Calculated properties

1. Hf$_{0.5}$Zr$_{0.5}$O$_{2}$/SiO$_{2}$ on a (001)-oriented silicon substrate, Hf atom (bonded to 6 O at 2.02 to 2.23 Å; 5.7 Å from the defect's centre; 4.8 Å into the amorphous Hf0.5Zr0.5O2 from the SiO2/Hf0.5Zr0.5O2 interface nearest the channel's upper face) at interstitial H (charge +1; 1.4 Å into the amorphous Hf0.5Zr0.5O2 from the SiO2/Hf0.5Zr0.5O2 interface nearest the channel's lower face) in a stack: HSE06 ΔSCF (remark: atoms' shifts narrowly missed their lab check; one small model of the interface; a final state kept from drawing electrons into an empty level; the frozen core made Hf's shifts 21% too large in test molecules) hafnium 4f binding energy minus its average over the interior of the amorphous Hf$_{0.5}$Zr$_{0.5}$O$_{2}$ lacking the defect 0.24 eV
2. amorphous In-Ga-Zn-O (In:Ga:Zn = 1:2:1), O atom (bonded to 1 In and 2 Ga at 1.88 to 2.15 Å), quenched structure 8, no defects: DFT (r2SCAN) (remark: such values missed their lab check; a learned potential made the glass) oxygen-17 quadrupolar coupling C_Q -4.15 MHz, asymmetry parameter η of the electric field gradient tensor 0.57
3. amorphous In-Ga-Zn-O (In:Ga:Zn = 2:1:3), O atom (neighbours Zn at 1.85 Å (which has 4 O), Zn at 1.94 Å (5 O), In at 2.16 Å (4 O); 3.3 Å from the defect) at an O vacancy holding one H (charge -1; as H on metal; the missing O was bonded to 3 In; nearest metals In at 2.1 Å, In at 2.6 Å, In at 2.6 Å, Ga at 2.6 Å and Ga at 3.1 Å): LAK on r2SCAN geometries (remark: such values missed their lab check; a learned potential made the glass; the structure isn't a minimum in HSE06; it may ionize in a larger cell; metals trap two of the electrons, and in HSE06 such forms are almost never as stable as charge +1) oxygen-17 quadrupolar coupling C_Q 3.79 MHz, asymmetry parameter η of the electric field gradient tensor 0.78
4. amorphous In-Ga-Zn-O (In:Ga:Zn = 1:3:6), O atom (neighbours Ga at 1.83 Å (which has 4 O), Zn at 1.90 Å (4 O), Zn at 2.08 Å (4 O); 2.6 Å from the defect) at an O vacancy with one H 2.5 Å away (charge -1; as H on metal; the missing O was bonded to 1 Ga and 2 Zn; the metals nearest to the vacant site are Zn at 1.3 Å, Ga at 1.7 Å, Ga at 2.8 Å, Zn at 2.9 Å and Zn at 3.4 Å): DFT (r2SCAN) (remark: not checked against measurements; a learned potential made the glass; metals trap two of the electrons, and in HSE06 such forms are almost never as stable as charge +1; without the cell's charged background, about 0.2 eV higher per unit of positive charge; with the core hole its sign may differ) initial-state oxygen 1s core-electron binding energy minus its mean value in the film without defects -0.46 eV, initial-state O 1s core-level shift (CLS) from the same atom's binding energy in the pristine structure -0.91 eV
5. zinc-blende GaP (F$\bar{4}$3m, no. 216), Sb$_{Ga}$ center, charge +2, atom: P with 3 Ga at 2.41 Å and 1 Sb at 2.49 Å, 2.5 Å from the defect: HSE06 ΔSCF on r2SCAN geometries (remark: such values missed their lab check, which had only other elements; one k-point can split like atoms by about 0.3 eV) binding-energy shift of the P 2p photoemission peak from its position in the defect-free material 1.28 eV
6. gas-phase oxidative addition of N$_{2}$H$_{4}$ to NiCl$_{2}$ to form Ni(NH$_{2}$)$_{2}$Cl$_{2}$: ωB97X-D3(BJ) (remark: spin-contaminated) transition-state entropy at 298 K and 1 bar relative to the separated reactants, triplet path, step 2 of 2 -134.0 J/(mol K), ZPE contribution to the activation enthalpy ΔH‡ relative to separated reactants, triplet path, step 2 of 2 -16.8 kJ mol⁻¹
7. Ru$_{45}$W$_{30}$N$_{25}$ in amorphous form, quenched from the melt: LDA on PBEsol geometries (remark: a learned potential made the glass) DOS at the Fermi level 0.65 states/(eV atom)
8. monoclinic HfO$_{2}$ (P2$_{1}$/c, no. 14), W$_{Hf}$-Va$_{O}$, O site surrounded by 4 Hf atoms averaging 2.20 Å away, m$_{tot}$(q = +2) = 2 μB, m$_{tot}$(q = +1) = 1 μB, q = +2 not in its ground-state configuration: HISS (remark: such barriers missed their lab check, and real ones can be far lower) classical activation energy for electron capture at charge +2, from the CC diagram 0.64 eV, electron capture barrier from Marcus theory (initial charge state +2) 0.56 eV
9. 4H-SiC(000-1), with one H on each top C atom, after replacing 12.2 H per nm² by I, 0.98 nm² cell: r2SCAN+rVV10 (remark: a rebuilt layer, which a real surface needn't reach; on the hexagonally stacked one of this polytype's two terraces) mean Bader charge of added I bonded to 1 Si -0.52 e, mean I-Si bond distance for added I coordinated to 1 Si 2.443 Å
10. wurtzite GaN (P63mc), Mg on Ga's site next to P on N's site, in its lowest form at each charge: DFT (r2SCAN) (remark: not checked against measurements) P$_{min}$ (q = 0), lowest principal value of the elastic dipole tensor P$_{ij}$ (P > 0 for expansion) 12.0 eV, P$_{2}$ (q = 0), elastic dipole tensor eigenvalue with P$_{1}$ ≤ P$_{2}$ ≤ P$_{3}$ (positive for expansion) 23.8 eV, maximum eigenvalue of the elastic dipole tensor P$_{ij}$ for q = 0 (positive = expansive) 23.8 eV
11. diffusion of the interstitial F along the coincidence interface of Si-terminated CoSi2(111) with β-Si3N4(0001), periodic interface cell with 4:1 surface cells, 0° between the lattices, Si$_{3}$N$_{4}$ strain -1.2% × -1.2%: RPBE (remark: the same calculation in r2SCAN missed its lab check; an idealized interface; depends on the coverage, as the cell is narrow) ΔE$_{m}$ ([$\bar{1}$01]) 1.31 eV, ΔE$_{m}$ ([1$\bar{2}$1]) 1.31 eV
12. aqueous [Y(C4H3O6)(H2O)6], capped square antiprismatic, singlet, ligand bound by 1 alcohol O and 2 carboxyl O, protonated at alcohol O; ligand, in any protonation state: L-tartrate: ωB97M-V/SMD//B3LYP-D4 with no outer waters energy of the highest occupied molecular orbital -8.964 eV, LUMO energy (may be a diffuse state) 0.498 eV, continuum solvation free energy ΔG$_{solv}$ -395.2 kJ mol⁻¹, dipole moment μ 33.26 D
13. Co (P6$_{3}$/mmc, no. 194), randomly distributed B interstitials, 12.0 for every 100 sites of the host lattice, starting from ferromagnetic order: DFT (PBEsol) (remark: from only two cells; many defects may have changed form on relaxing; a cell changed shape, which a film might not allow) root mean square deviation (RMSD) of atomic positions from the lattice sites 0.34 Å, max. principal strain vs. ideal crystal of equal volume, any cell, ±2 % points 4.5 %, average CN (interstitial–Co) 7.3
14. splitting of surface-bound (CH$_{3}$)$_{3}$CNH$_{2}$ into surface-bound CH$_{3}$C(CH$_{2}$)(CH$_{3}$)NH$_{2}$ and H on the molybdenum (110) surface already carrying 2.3 cyclopentadienyl ligands per square nanometer, 1.75 nm² surface supercell: optB88-vdW//rev-vdW-DF2 (remark: the same calculation in rev-vdW-DF2 missed its lab check on clean surfaces' barriers) activation energy from the adsorbed reactant 0.82 eV
15. Ta (Im$\bar{3}$m, no. 229), nitrogen interstitial at a screw dislocation with Burgers vector b = 1/2⟨111⟩, Burgers vector b = 1/2⟨111⟩, ξ = ⟨111⟩, linear defect density of 1 per 8.5 Å: DFT (PBEsol) N nearest-neighbour distance in bulk 2.01 Å, q_Löwdin(N), bulk -0.58 e
16. substitutional Sc on the Si site 3.5 Å below the Ni-terminated δ-Ni$_{2}$Si(100) surface, indices refer to a cell with b < a < c: rev-vdW-DF2 (remark: this method missed its lab check on pure metals; the clean slab may be magnetic) Sc_Si defect formation energy with chemical potentials from solid Sc and solid Si 0.78 eV
17. amorphous ternary oxide containing indium and gallium in a mole ratio of 3 to 1, In atom (bonded to 5 O; to 6 O without the defect; 2.59 Å from the defect) at an O vacancy holding one H (charge +1; as H on metal; the missing O was bonded to 4 In; nearest metals In at 2.2 Å, In at 2.4 Å, In at 2.6 Å, In at 2.7 Å and Ga at 2.9 Å): HSE06 on r2SCAN geometries (remark: such values missed their lab check, which had only other elements; a learned potential made the glass) C_Q(¹¹⁵In) 174 MHz
18. interstitial O near the interface of amorphous Al2O3 on amorphous InGa3Zn2O8, 2.4 Å into the amorphous Al2O3 from interface 1, bonded to 3 Al + 1 O at charge 0, bonded to 4 Al at charge -2: DFT (r2SCAN) (remark: one site in one model; a metastable level in HSE06; the same calculation in HSE06 missed its lab check) 0/-1 CTL referenced to the VBM of amorphous InGa$_{3}$Zn$_{2}$O$_{8}$ 1.48 eV, -1/-2 CTL referenced to the VBM of amorphous InGa$_{3}$Zn$_{2}$O$_{8}$ 1.30 eV
19. reaction [Pb(C$_{2}$HO$_{4}$)(H$_{2}$O)$_{2}$]⁺(aq) ⇌ [Pb(C$_{2}$O$_{4}$)(H$_{2}$O)$_{2}$](aq) + H⁺(aq), ligand, in any protonation state: oxalate: DLPNO-CCSD(T)/CBS//B3LYP-D4 plus ωB97M-V/SMD solvation with no outer waters and a literature proton hydration energy (remark: the same calculation in ωB97M-V/SMD missed its lab check; the method's mean absolute error on like measurements is 4.4 log units) ionisation constant pKa at 25 °C -1.2
20. BP (F-43m), N on P's site at the B core of the 30° Shockley partial, Burgers vector 1/6⟨112⟩, line along ⟨110⟩, glide plane (111), core structure: glide set, with its core atoms paired along the line, one defect per 12.8 Å of line: HSE06 on r2SCAN geometries (remark: the same calculation in r2SCAN missed its lab check in Si) dislocation binding energy of the defect with charge 0, positive if attractive 0.65 eV
21. amorphous In-Ga-Zn-O (In:Ga:Zn = 1:4:1), Ga atom (bonded to 5 O; 3.91 Å from the defect) at an O vacancy holding two H (charge +2; as one H on metal and a hydroxyl; the missing O was bonded to 1 In, 1 Ga and 2 Zn; nearest metals Zn at 1.9 Å, Zn at 2.0 Å, Ga at 2.2 Å, In at 2.4 Å and Ga at 3.5 Å): DFT (r2SCAN) (remark: such values missed their lab check; a learned potential made the glass; the structure isn't a minimum in HSE06) ⁷¹Ga C_Q 22.1 MHz, asymmetry parameter η of the electric field gradient tensor 0.65
22. hydroxyl-terminated hexagonal La$_{2}$O$_{3}$(0001) with a surface OH density of 10.0 nm⁻², band of the O-H stretch of weakly hydrogen-bonded OH bonded to three La (the lower in wavenumber of 2 such; one mode per cell) at the reacting site after the step O-H* + HfCl4 → O-HfCl3* + HCl, 1.2 nm² supercell: rev-vdW-DF2 (remark: one of several forms of this termination; the product may have lower forms) average length of the bonds undergoing the stretching vibration 0.980 Å
23. an O vacancy with 2 N in place of 2 O beside it near the interface of orthorhombic HfO2(100) on amorphous SiO2, 0.7 Å into the orthorhombic HfO2 from interface 1: HISS (remark: one site in one model; a metastable level in HSE06; involves a charge at which two N have bonded as N2 or its anion; the defect moves or rebonds away from this site; includes a wider rearrangement of the stack; the same calculation in HSE06 missed its lab check) E$_{t}$ − E$_{V}$ (+5/+4, o-HfO$_{2}$) 1.66 eV, E$_{t}$ − E$_{V}$ (+3/+2, o-HfO$_{2}$) 4.25 eV, E$_{t}$ − E$_{V}$ (+2/+1, o-HfO$_{2}$) 5.44 eV
24. the reaction CH3OH* → CH3O* + H* on Rh(111) precovered with 1.3 acac per nm², 1.57 nm² cell, acac: acetylacetonate: harmonic transition-state theory on r2SCAN+rVV10//rev-vdW-DF2 (remark: the same calculation in rev-vdW-DF2 missed its lab check on clean surfaces' barriers; any barrier to entering the layer is left out; the slab's lower magnetic state isn't used) log10 γ (reaction probability per gas-phase collision with the surface, no blocking by the layer, 300 °C) -2.0